First-principles data

TaMn6Ir6 (Cmmm) was studied in DFT-r2SCAN, where its E_f equals -0.48 eV/atom.
Within DFT-r2SCAN, Bi₂Sn₃Pt₄ (P6₃/mmc) is found to have a magnetic moment of 0.00 μB/atom.
Within r2SCAN+rVV10, PbFCl-type CaBrF is found to have an E_f of -3.33 eV/atom.
Within DFT-r2SCAN, CuCo(CO3)2 (P21/c) is found to have a calculated density of 4.34 g/cm³, a signed distance to the hull of all other phases (positive above) of 4 meV/atom and an E_coh per atom of 5.36 eV/atom.